Computed values

## BaAuSiGe2 [I4mm]
r²SCAN results
bulk resistivity at room temperature: 20.3 uOhm cm